DFT results

compound; system; theory; remark; result
gaseous SiH(SiH3)2; name: hydridobis(silyl)silicon; PBE0-D3(BJ)//ωB97X-D3(BJ); not checked against measurements; "first vertical ionization energy 8.05 eV; vertical first electron affinity 1.36 eV; adiabatic electron affinity (AEA) 2.09 eV; vertical detachment energy of the anion 2.81 eV"
surface reaction NH2NH_ads → NH2_ads + NH_ads over Ir(111); -; RPBE//rev-vdW-DF2; -; activation barrier relative to the adsorbed reactant 0.63 eV